DFT results

formula & symmetry & system & theory & remark & result \\
\hline
Pt3ZrMg2 & P-3m1 & - & vdW-DF-C09 & - & average DOS within approximately ±0.4 eV of the Fermi level 0.490 states/eV per atom \\
B2 RuTi & Pm-3m & nickel dopant on a titanium site (NiTi), 1 in every 16 substituted & optB86b-vdW & - & average DOS within approximately ±0.4 eV of the Fermi level 0.456 states/eV per atom; spin polarisation of the electronic states near the Fermi level -8.83 %; net spin magnetic moment per cell 1.401 μ_B; largest local spin magnetic moment μ_spin 0.612 μ_B \\
ZnMg5 & Pmmm & - & optB88-vdW & - & average DOS within approximately ±0.4 eV of the Fermi level 0.396 states/eV per atom \\
Zn2Pt9Nb & P4/mmm & lithium dopant on a zinc site (LiZn), 1 in every 4 substituted & HSE12s & - & average DOS within approximately ±0.4 eV of the Fermi level 0.522 states/eV per atom \\
RuPdCaGe2 & I-4m2 & neutral vacant calcium site (VCa), supercell size: 25 atoms & DFT (PBEsol) & - & average DOS within approximately ±0.4 eV of the Fermi level 0.431 states/eV per atom \\
Cr2Ti & Fd-3m & lithium dopant on a titanium site (LiTi), 1 in every 8 substituted & hybrid DFT (HSE06) & - & average DOS within approximately ±0.4 eV of the Fermi level 0.616 states/eV per atom \\
Ta3MoAsP3 & Amm2 & neutral As interstitial, 24-atom cell & DFT (r2SCAN) & doubtful: the average over energy may be far from the value at the Fermi level itself, and can even change the other way & average DOS within approximately ±0.4 eV of the Fermi level 0.377 states/eV per atom \\
Hf6RuIn2 & P-62m & neutral Ru-on-Hf antisite (14-fold site), 27-atom cell & DFT (PBEsol) & - & average DOS within approximately ±0.4 eV of the Fermi level 0.858 states/eV per atom \\
Ru3TbB2 & P6/mmm & - & MS-B86bl & - & average DOS within approximately ±0.4 eV of the Fermi level 0.920 states/eV per atom; spin polarisation of the electronic states near the Fermi level -28.02 %; largest local spin magnetic moment μ_spin 5.884 μ_B \\
Ga4Ag8Sr & P-1 & - & hybrid DFT (HSE06) & - & average DOS within approximately ±0.4 eV of the Fermi level 0.261 states/eV per atom \\
TiIrGe & P63/mmc & - & SG4 & - & average DOS within approximately ±0.4 eV of the Fermi level 0.644 states/eV per atom \\
Co3Si & P63/mmc & indium dopant on a cobalt site (InCo), 1 in every 18 substituted & hybrid DFT (HSE06) & - & average DOS within approximately ±0.4 eV of the Fermi level 0.416 states/eV per atom \\
TaW3Se5Te3 & P3m1 & neutral Te vacancy (site 1 of 3), 48-atom cell & rVV10 & doubtful: the cells may differ in a second way, such as a distortion that only some of them made, so their differences needn't come from the stated change & average DOS within approximately ±0.4 eV of the Fermi level 0.332 states/eV per atom \\
ZnCuPd3 & Cmcm & neutral vacant palladium site (VPd) (site 2 of 3), supercell size: 30 atoms & DFT (PBEsol) & - & average DOS within approximately ±0.4 eV of the Fermi level 0.560 states/eV per atom \\
A15 InNb3 & - & lead dopant on an indium site (PbIn), 1 in every 8 substituted & OFR2 & - & average DOS within approximately ±0.4 eV of the Fermi level 1.280 states/eV per atom \\
Y4CoGa3 & Pmm2 & neutral Ga vacancy (site 1 of 3), 32-atom cell & HISS & - & average DOS within approximately ±0.4 eV of the Fermi level 0.616 states/eV per atom \\
Al2In4N3P3 & Cm & neutral vacant indium site (VIn) (next to 1 N and 3 P), supercell size: 36 atoms & hybrid DFT (HSE06) & - & average DOS within approximately ±0.4 eV of the Fermi level 0.078 states/eV per atom \\
AuPdCo2La4C2 & I4/mmm & - & TPSS & - & average DOS within approximately ±0.4 eV of the Fermi level 0.583 states/eV per atom \\
Pd4Sr2P3 & I-4m2 & - & DFT (r2SCAN) & - & average DOS within approximately ±0.4 eV of the Fermi level 0.409 states/eV per atom \\
Pd7MgAs2Te2 & I4/mmm & neutral tellurium antisite on the palladium site (TePd) (6-fold site), supercell size: 24 atoms & hybrid DFT (HSE06) & - & average DOS within approximately ±0.4 eV of the Fermi level 0.319 states/eV per atom \\
CdLiRb2F6 & Fm-3m & neutral fluorine self-interstitial (F(i)), supercell size: 40 atoms & r²SCAN+SOC & doubtful: the average over energy may be far from the value at the Fermi level itself, and can even change the other way & average DOS within approximately ±0.4 eV of the Fermi level 0.440 states/eV per atom \\
cubic SnNb3 & - & silicon dopant on a tin site (SiSn), 1 in every 8 substituted & DFT (r2SCAN) & - & average DOS within approximately ±0.4 eV of the Fermi level 1.046 states/eV per atom \\
CuPt4Nb5 & P4/mmm & neutral platinum antisite on the copper site (PtCu), supercell size: 40 atoms & DFT (PBEsol) & - & average DOS within approximately ±0.4 eV of the Fermi level 0.707 states/eV per atom \\
Al3PtCa2 & R-3m & - & DFT (PBEsol) & - & average DOS within approximately ±0.4 eV of the Fermi level 0.466 states/eV per atom; G_H 53.14 GPa; VRH-averaged elastic modulus E 131.0 GPa; single-crystal elastic constant C11 148.4 GPa; single-crystal elastic constant C12 44.37 GPa; single-crystal elastic constant C13 45.95 GPa \\
MgZr2Ir3 & P4/mmm & - & DFT (PBEsol) & - & average DOS within approximately ±0.4 eV of the Fermi level 0.520 states/eV per atom \\
Ni6PdV & P4/mmm & - & DFT (LDA) & - & average DOS within approximately ±0.4 eV of the Fermi level 1.418 states/eV per atom; largest local spin magnetic moment μ_spin 0.000 μ_B \\
Pd8NbTi2 & C2/m & - & r²SCAN+D3(BJ)-ATM & - & average DOS within approximately ±0.4 eV of the Fermi level 0.543 states/eV per atom \\
Hf7ZrN8 & P-1 & - & r²SCAN+D3(BJ)-ATM & - & average DOS within approximately ±0.4 eV of the Fermi level 0.306 states/eV per atom \\
AlPtMo5Ti & Pmm2 & neutral vacant platinum site (VPt), supercell size: 32 atoms & DFT (r2SCAN) & - & average DOS within approximately ±0.4 eV of the Fermi level 0.894 states/eV per atom \\
Pb2AuPt5La8 & Fmm2 & - & hybrid DFT (HSE06) & - & average DOS within approximately ±0.4 eV of the Fermi level 0.586 states/eV per atom \\
BiGa3Pt4Sr2 & C222 & neutral vacant gallium site (VGa) (4-fold site), supercell size: 30 atoms & hybrid DFT (HSE06) & - & average DOS within approximately ±0.4 eV of the Fermi level 0.393 states/eV per atom \\
InAl5 & P2/m & - & DFT (r2SCAN) & doubtful & average DOS within approximately ±0.4 eV of the Fermi level 0.340 states/eV per atom \\